Computed values

| compound | space group | case | method | density of states within about 0.2 eV of the Fermi energy [states/eV per atom] |
|---|---|---|---|---|
| HfZr2C3 | P-3m1 | - | LDA | 0.150 |
| Ag3In3Bi2 | Pm | +1% biaxial strain in the (001) plane | revPBE | 0.389 |